Simulation summary

When Na2Sb2TeSe3 (Pm) is calculated with PBEsol (remark: without LO-TO splitting), the top optical phonon is 187 cm-1.
When InPS3 (Immm) is calculated with PET-OMat-S (machine-learned potential) (remark: without LO-TO splitting), the top optical phonon is 618 cm-1.